DFT results

bare (0001)-oriented ruthenium surface, surface Ru atom (bonded to 9 Ru, and to C and Mo of the adsorbate; level with the adsorbate-free surface's top heavy atom) beside intact adsorbed Mo(C6H6)2, coverage 0.99 × 10¹⁴ cm⁻² by RPBE ΔSCF on r2SCAN+rVV10 geometries (remark: its lab check passed, but had no case like this; partly dissociated, with a bond stretched by over 18%; at best metastable, as a reacted form is lower) → core-level Ru 3d5/2 binding energy (from the Fermi level, calibrated to one measured line) 279.64 eV, core-level Ru 3d5/2 binding-energy shift (relative to the substrate's own line) -0.35 eV
bare (001) surface of monoclinic HfO2, Ru atom (bonded to 4 O, and to O of the surface) of intact adsorbed RuO4, coverage 0.95 × 10¹⁴ cm⁻² by PBEsol ΔSCF on r2SCAN+rVV10 geometries (remark: its lab check passed, but had no case like this; the surface is metastable, as it has a lower form; its calibration, in a metal, may not carry over; a bond of the surface opens; less sure, as electrons probably drifted into a level that the hole pulls down; functionals disagree widely; less sure for a transition metal in a compound) → core-level Ru 3d5/2 binding energy (from the vacuum level of the adsorbate-free surface, calibrated to one measured line) 290.65 eV